compound  symmetry  system  theory  ΔH_f [eV/atom]  lab value
Li1 Se1 Tl1  Pnma  -  HSE06  -0.84  -
Ba1 P1 Pt3  P4/nmm  -  r2SCAN  -0.86  -
Ba1 Mn2 Sb2  I4/mmm  -  r2SCAN+rVV10  -0.74  -
half-Heusler ScPtSn  -  -  PBEsol  -1.02  -
Mg3 P2  R-3c  -  r2SCAN+rVV10  -0.74  Mg3 P2 (Ia-3): formation enthalpy -464 kJ/mol (298 K)
I1 Li1 Na4 O6  C2/m  -  r2SCAN  -1.50  -
Au1 Ga1 P4  C2221  -  r2SCAN  -0.17  -
GaTeCl  Pnma  -  r2SCAN+rVV10  -0.86  -
Hg1 In2 Se4  Pc  -  r2SCAN+rVV10  -0.57  -
Cs4GeBr6  R-3c  no spin  r2SCAN+rVV10  -1.67  -
Bi2 Ga1 In1 O6  R3  -  r2SCAN  -1.58  -
La4 Se3 Sn1  Pm-3m  -  r2SCAN+rVV10  -1.95  -